Compound; Space group; System; Theory; Remark; net magnetic moment μ [μB per atom]; measured
V4S5Te3; P3m1, no. 156; -; r²SCAN+D3(BJ); -; 0.37; -
Cu2Sb-type manganese aluminum germanide; P4/nmm, no. 129; -; HSE12; -; 1.26; saturation moment per atom = 0.567 μB (Cu2Sb type, spontaneous moment)
copper metasilicate (CuSiO3); Pmma, no. 51; ε = +3% along [010], all other strain components zero; LC-ωPBE; not the ground state; 0.20; -
Ca2Co3Au; R-3m, no. 166; under biaxial strain of +2% in the (10-10) plane, other dimensions fixed; DFT-HSE06; -; 0.74; -
Mn8N; Fm-3m, no. 225; -; DFT-PBEsol; doubtful; 0.03; -
L12 VPd3; -; +0.75% uniaxial deformation along [111]; r²SCAN+SOC; "not the ground state; doubtful"; 0.33; -
Co2PtNi; I4/mmm, no. 139; under biaxial strain of -3% in the (100) plane, other dimensions fixed; rMS-RPBEl; -; 1.18; -
K2VBr3F; Immm, no. 71; -; DFT (LDA); not the ground state; 0.43; -